Task: estimate the r2SCAN+rVV10 result for C4H6N2O4S in P-1.
Answer: average net Bader charge per C atom 0.57 e, average net Bader charge per H atom 0.32 e, average net Bader charge per O atom -1.39 e, average net Bader charge per N atom -1.32 e and average net Bader charge per S atom 4.01 e

Q: What does r²SCAN give for MgAs2O6 in No. 193?
A: The conduction-band effective mass parallel to the ab plane is 0.37 mₑ and the electron effective mass along the c axis is 0.47 mₑ.

Q: What does r²SCAN give for Sr3Pd4Al2 in No. 12?
A: The resistivity–mean free path product along the worst axis is 41.0 ×10⁻¹⁶ Ω m².

Q: What does r²SCAN give for Ca2Sn in P63/mmc?
A: The small-sphere absorption in water over the 400–700 nm range is 15 μm²/μm³ and the small-sphere absorption in water over the 700–1350 nm range is 1.8 μm²/μm³.

Q: What does r2SCAN+rVV10 give for Ca3Mg2Sb4 in No. 12?
A: The Mg-site Vzz is 0.40 ×10²¹ V/m², the EFG asymmetry parameter η at the Mg site is 0.04, the Mg NQCC (absolute value) is 1.94 MHz and the frequency of the uppermost Mg NQR line is 0.582 MHz.

Task: estimate the r²SCAN result for Mg3CrHf2N6 in No. 12.
Answer: Cr atomic magnetic moment μ(Cr) 2.06 μ_B

Task: estimate the r2SCAN+U+rVV10 result for Fr2VCl5F in I4mm.
Answer: electron effective mass for density of states calculations 12 mₑ, effective DOS Nc (T = 300 K) 1e+21 cm⁻³, ΔE to next CB (same spin) 0.00 eV, mh 8.6 mₑ, hole DOS mass mdh 6.6 mₑ and effective density of states in the valence band at 300 K 4.3e+20 cm⁻³

Task: estimate the r²SCAN result for Ca2Ni2Sn3 in No. 12.
Answer: bare Drude plasma energy 4.15 eV, smallest principal value of unscreened ħω_p 3.78 eV, energy of the lowest plasmon mode 13.21 eV, solar absorptance of an opaque sample 45 %, luminous transmittance T_lum for a 10 nm thin film 28 % and hyperbolic bandwidth 0.00 eV

Task: estimate the r²SCAN result for RhSbTe in P213.
Answer: occupation n_4d per Rh atom 8.4, barycentre of the filled part of the Rh 4d band referenced to the valence band edge Ev -2.54 eV, occupation n_5s per Sb atom 1.7, barycentre of the filled part of the Sb 5s band referenced to the valence band edge Ev -9.14 eV, occupation n_5p per Sb atom 3.1 and barycentre of the filled part of the Sb 5p band referenced to the valence band edge Ev -3.07 eV

Q: What does r²SCAN give for ordered W0.5Mo0.5Ru3 in No. 187?
A: The optical dielectric constant (real part, 633 nm) is 7.7 and the ε″(633 nm) is 42.

Q: What does r²SCAN give for V5W5Si6 in No. 38?
A: The average volume per atom is 13.4 Å^3/atom.

Task: estimate the r2SCAN+rVV10 result for 1T-rhodium ditelluride.
Answer: bulk modulus B 60 GPa

Q: What does r²SCAN give for Ba2VO3(PO4) in Cm?
A: The V NQCC (absolute value) is 4.01 MHz, the frequency of the uppermost V NQR line is 0.856 MHz, the P-site Vzz is 4.86 ×10²¹ V/m² and the EFG asymmetry parameter η at the P site is 0.10.

Q: What does r2SCAN+U give for RbPu(SO4)2 in No. 13?
A: The Rb-site Vzz is -3.24 ×10²¹ V/m², the EFG asymmetry parameter η at the Rb site is 0.68, the Rb NQCC (absolute value) is 10.5 MHz, the frequency of the uppermost Rb NQR line is 5.62 MHz, the S-site Vzz is -2.98 ×10²¹ V/m² and the EFG asymmetry parameter η at the S site is 0.87.

Task: estimate the r²SCAN result for La5Ru2Bi in No. 140.
Answer: average Bader volume per La atom 27.2 Å3, average Bader volume per Ru atom 30.4 Å3 and average Bader volume per Bi atom 45.6 Å3

Task: estimate the r²SCAN result for Ti10PtSb5 in I422.
Answer: bulk modulus B 134 GPa

Task: estimate the r²SCAN result for Ca4PdAg in No. 15.
Answer: ΔHf -0.36 eV atom⁻¹

Task: estimate the r²SCAN result for SrGa2Al3 in No. 12.
Answer: modulus of elasticity in shear 30.4 GPa, modulus of elasticity 77.8 GPa, Poisson's ratio 0.28, crystal density 4.11 g/cm3, bulk modulus B 58.6 GPa and universal elastic anisotropy index 1.3

Task: estimate the HSE result for PbLuAuS3 in Cmcm.
Answer: calculated energy band gap 1.81 eV

Q: What does r²SCAN give for RbNaN4 in I41/amd?
A: The luminous transmittance T_lum for a 10 nm thin film is 99 %, the hyperbolic bandwidth is 0.44 eV and the avg. Im ε_inter for λ from 800 to 2500 nm is 6.4.

Task: estimate the r2SCAN+U shifted to the HSE06 gap result for AcFe3(BO3)4 in R32.
Answer: refractive index perpendicular to the c axis at 589 nm 2.01 and refractive index along the c axis at 589 nm 1.92

Q: What does r2SCAN+rVV10 give for Cs3InBr6 in No. 84?
A: The electron effective mass for density of states calculations is 0.61 mₑ, the effective DOS Nc (T = 300 K) is 1.2e+19 cm⁻³, the energy separation to the next conduction band is 0.17 eV, the mh is 6.9 mₑ, the hole DOS mass mdh is 7.6 mₑ and the effective density of states in the valence band at 300 K is 5.2e+20 cm⁻³.

Q: What does r²SCAN give for Y2Co2Ga in No. 15?
A: The calculated energy band gap is 0.00 eV.

Task: estimate the r²SCAN result for Mg6PdAg2 in No. 164.
Answer: bulk modulus B 60 GPa